| Compound | Symmetry | Theory | Magnetic moment [Bohr magnetons per atom] |
|---|---|---|---|
| hexagonal LiPbY | P63mc | DFT-r2SCAN | 0.00 |